- Mo2SSe2Te (space group P3m1), (0001) in-plane biaxial strain of +2%: GW (G0W0 from HSE06) theoretical VBM–CBM gap 0.68 eV
- Mg5S3Se2 (space group Immm): DFT-HSE06 (remark: doubtful: it includes the strain energy of another functional's geometry) heat of formation -1.51 eV/atom
- Ba2InP2 (space group Cmc21): optB88-vdW (remark: doubtful) electronic density of states near the Fermi level (within about 0.2 eV) 0.296 states/eV per atom
- Pt4Cu3 (space group R3): WC (remark: doubtful: it includes the strain energy of another functional's geometry) heat of formation -0.09 eV/atom
- CsRbMnCl4Br2 (space group I-4m2): DFT-PBEsol (remark: doubtful) reciprocal of the direction-averaged inverse hole effective mass 1.295 m0
- Ca2PtAu (space group Amm2): CHGNet 0.3.0 (machine-learned potential) V/N 24.6 Å3/atom
- YInTeSe (space group R3m): PBEsol+SOC theoretical VBM–CBM gap 0.00 eV
- LiNbO3-type ZnTiO3, [0001]–[1-100] shear strain: +1.5%: PBEsol+DMFT max. long-lived d moment (PM state) 0.014 μB, maximum equal-time d-shell moment 1.169 μB
- CsMg3CdBi3 (space group Pmm2): MACE-MPA-0 (machine-learned potential) VRH shear modulus G 8.89 GPa, Young's modulus E in the Hill approximation 23.27 GPa, Poisson's ratio (Voigt–Reuss–Hill average) 0.309, longitudinal sound velocity v_l (polycrystalline) 2.390 km/s, transverse elastic wave velocity in the polycrystal 1.256 km/s, elastic Debye temperature θ_D 128.1 K
- Hf2FeIr2CoGa2 (space group P-4m2): DFT (LDA) V/N 14.1 Å3/atom
- Lu4ScGa5 (space group P4/mmm): DFT-PBEsol heat of formation -0.58 eV/atom
- TiPdGe (space group Pnma): DFT-PBEsol B_0 170 GPa
- PdPtB (space group Fdd2): r2SCAN+rVV10 (remark: doubtful: it includes the strain energy of another functional's geometry) heat of formation -0.30 eV/atom
- Sc2V3Fe (space group P63/mmc): DFT-HSE06 heat of formation 0.31 eV/atom
- Pb7Se6Te (space group C2/m): LAK (remark: doubtful: it includes the strain energy of another functional's geometry) heat of formation -0.63 eV/atom
- SbGa4NAs4 (space group R3m): DFT-HSE06 theoretical VBM–CBM gap 0.42 eV